First-principles data

* Fm-3m ScSe(100) on I4/mmm Na2HgO2(001): r²SCAN+rVV10 with HSE06 band edges (remark: this method failed a lab check: a barrier's change between two metals on one substrate) n-type SBH 1.65 eV, p-type SBH 1.14 eV
* CaSi on c-BN(001): r²SCAN with HSE06 band edges (remark: this method failed its lab check) n-type SBH 2.74 eV, p-type SBH 3.04 eV
* P4/nmm ZrSiS(001) on Fd-3m CoAl2O4(100): r²SCAN+rVV10 with HSE06 band edges (remark: this method failed a lab check: a barrier's change between two metals on one substrate) n-type SBH 2.38 eV, p-type SBH 2.71 eV
* amorphous AlLaO$_3$/4H-SiC interface: r²SCAN with hybrid band edges (remark: a learned potential made the glass; this method failed a lab check: barrier for electrons) conduction band offset (CBO, AlLaO$_3$ relative to 4H-SiC) 0.792 eV
* NbAs$_2$(20$\bar{1}$) [C2/m]/RbNdSe$_2$(10$\bar{1}$1) [R$\bar{3}$m] contact: r²SCAN+rVV10 with HSE06 band edges (remark: this method failed a lab check: a barrier's change between two metals on one substrate; 4f levels left out) n-type SBH 1.29 eV, p-type SBH 1.22 eV
* TaPd3 on GaAs(110): r²SCAN with HSE06 band edges (remark: this method failed its lab check) n-type SBH 0.54 eV, p-type SBH 0.69 eV
* Zr$_3$Ga$_2$ contact to SiGe(001): r²SCAN with HSE06 band edges (remark: this method failed its lab check) n-type SBH 0.39 eV, p-type SBH 0.64 eV
* CaSi contact to ZnO(10$\bar{1}$0): r²SCAN with HSE06 band edges (remark: this method failed its lab check) n-type SBH -0.21 eV, p-type SBH 2.71 eV
* ZrN(100) [Fm$\bar{3}$m]/Cu$_2$SiSe$_3$(010) [Cc] contact: r²SCAN+rVV10 with HSE06 band edges (remark: this method failed a lab check: a barrier's change between two metals on one substrate) n-type SBH 0.80 eV, p-type SBH 0.61 eV
* Pbcn W2C(010) on Pna21 BeSiN2(010): r²SCAN+rVV10 with HSE06 band edges (remark: this method failed a lab check: a barrier's change between two metals on one substrate) n-type SBH 2.97 eV, p-type SBH 3.53 eV
* Ir(001)/LiYF$_4$(112) stack: r²SCAN+rVV10 with HSE06 band edges n-type SBH 4.86 eV
* LaTe(100) [Fm$\bar{3}$m]/Cu$_2$ZnGeSe$_4$(001) [I$\bar{4}$2m] contact: r²SCAN+rVV10 with HSE06 band edges (remark: this method failed a lab check: a barrier's change between two metals on one substrate) n-type SBH 0.31 eV, p-type SBH 0.48 eV
* AuCu contact to GaN(000$\bar{1}$): r²SCAN with HSE06 band edges (remark: this method failed its lab check) n-type SBH 2.54 eV, p-type SBH 0.61 eV
* Ag(001)/HfGeO$_4$(001) stack: r²SCAN+rVV10 with HSE06 band edges n-type SBH 1.40 eV
* Co(0001)/LiAlO$_2$(100) stack: r²SCAN+rVV10 with HSE06 band edges n-type SBH 2.83 eV
* Be(0001)/polar orthorhombic hafnia-structured ZrO$_2$(110) stack: r²SCAN+rVV10 with HSE06 band edges n-type SBH 1.78 eV